First-principles data

We ran hybrid DFT (HSE06) on Bi substituting for Si in amorphous Si-N-O (40 at.% N and 20 at.% O, balance Si) (mean over sites) (remark: this method failed its lab check in oxides; a learned potential made the glass) and found that its (+1/0) thermodynamic transition level above the valence band edge is 1.29 eV, its (+1/0) thermodynamic transition level below the conduction band edge is 3.39 eV, its (0/−1) thermodynamic transition level above the valence band edge is 1.05 eV, its (0/−1) thermodynamic transition level below the conduction band edge is 3.64 eV, its (−1/−2) thermodynamic transition level above the valence band edge is 4.12 eV and its (−1/−2) thermodynamic transition level below the conduction band edge is 0.57 eV. We ran DFT (r2SCAN) on S substituting for O in amorphous O-Ga (40 at.% Ga, balance O) (mean over sites) (remark: the same calculation in HSE06 failed its lab check; a learned potential made the glass) and found that its (+2/+1) thermodynamic transition level above the valence band edge is 1.56 eV, its (+1/0) thermodynamic transition level above the valence band edge is 0.50 eV and its (+2/0) thermodynamic transition level above the valence band edge is 1.03 eV. We ran hybrid DFT (HSE06) on interstitial C in amorphous Ta2O5 (mean over sites) (remark: this method failed its lab check; a learned potential made the glass; often metastable) and found that its (−1/−3) thermodynamic transition level above the valence band edge is 4.05 eV and its (−1/−3) thermodynamic transition level below the conduction band edge is 0.83 eV. When Li at an interstitial site in amorphous O-Zr-Si (16.7 at.% Zr and 16.7 at.% Si, balance O) (mean over sites) is calculated with hybrid DFT (HSE06) (remark: this method failed its lab check; a learned potential made the glass; the carrier often lies away from the defect), the (+1/0) thermodynamic transition level above the valence band edge is 4.77 eV and the (+1/0) thermodynamic transition level below the conduction band edge is 0.80 eV. When Si substituting for Y in amorphous O-Y (40 at.% Y, balance O) (mean over sites) is calculated with hybrid DFT (HSE06) (remark: this method failed its lab check; a learned potential made the glass; the carrier often lies away from the defect), the (+1/0) thermodynamic transition level above the valence band edge is 4.51 eV, the (+1/0) thermodynamic transition level below the conduction band edge is 0.72 eV, the (0/−1) thermodynamic transition level above the valence band edge is 3.94 eV and the (0/−1) thermodynamic transition level below the conduction band edge is 1.29 eV. We ran hybrid DFT (HSE06) on Co at an interstitial site in amorphous O-Ti (33.3 at.% Ti, balance O) (mean over sites) (remark: this method failed its lab check; a learned potential made the glass; the carrier often lies away from the defect) and found that its (+1/0) thermodynamic transition level above the valence band edge is 3.56 eV, its (+1/0) thermodynamic transition level below the conduction band edge is 0.68 eV, its (+2/0) thermodynamic transition level above the valence band edge is 3.56 eV and its (+2/0) thermodynamic transition level below the conduction band edge is 0.69 eV. We ran hybrid DFT (HSE06) on C at an interstitial site in amorphous O-Zr-Al (18.2 at.% Zr and 18.2 at.% Al, balance O) (mean over sites) (remark: this method failed its lab check; a learned potential made the glass) and found that its (+1/−2) thermodynamic transition level above the valence band edge is 3.52 eV, its (+1/−2) thermodynamic transition level below the conduction band edge is 1.75 eV, its (+2/−4) thermodynamic transition level above the valence band edge is 3.76 eV and its (+2/−4) thermodynamic transition level below the conduction band edge is 1.52 eV. We ran hybrid DFT (HSE06) on Pb substituting for Hf in amorphous O-Hf (33.3 at.% Hf, balance O) (mean over sites) (remark: this method failed its lab check; a learned potential made the glass) and found that its (0/−2) thermodynamic transition level above the valence band edge is 2.52 eV and its (0/−2) thermodynamic transition level below the conduction band edge is 3.14 eV.